Computed values

* InGa4AlAs3N3 (P1, No. 1): MS2 (remark: doubtful: it includes the strain energy of another functional's geometry) alloy formation enthalpy from the P3 parent compounds InGa4AlN6 and InGa4AlAs6 173.7 meV per atom